Computed values

Formula; Space group; Theory; Compression modulus [GPa]
Zr₂Mn₃Si; P6₃/mmc, No. 194; DFT (r2SCAN); 87
CsMn₆Ge₂; P4/mmm, No. 123; DFT (r2SCAN); 33